Task: estimate the r2SCAN result for Pt3CuZn (space group C2/c).
Answer: average interband contribution to Im(ε) in the 800–2500 nm range 42

Q: What does r2SCAN+U give for orthorhombic CaFeO3 (calcium ferrate(IV)) (space group Imma)?
A: The interband part of Im ε(ω) at a photon energy of 0.5 eV is 3.8, the interband part of Im ε(ω) at a photon energy of 0.75 eV is 4.2, the interband part of Im ε(ω) at a photon energy of 1 eV is 5.7, the interband part of Im ε(ω) at a photon energy of 1.25 eV is 7.9, the interband part of Im ε(ω) at a photon energy of 1.5 eV is 7.8 and the interband part of Im ε(ω) at a photon energy of 2 eV is 4.5.

Q: What does r2SCAN give for tetragonal AgPt2Sc2 (space group P4/mbm)?
A: The bulk modulus K is 126 GPa.

Task: estimate the r2SCAN + spin-orbit coupling result for Li6Nb2O7 (space group P-1).
Answer: valence-band spin splitting 0.00 meV, valence-band spin-splitting coefficient α 0.00 eV Å, SOC-induced conduction-band spin splitting 0.00 meV and conduction-band spin-splitting coefficient α 0.00 eV Å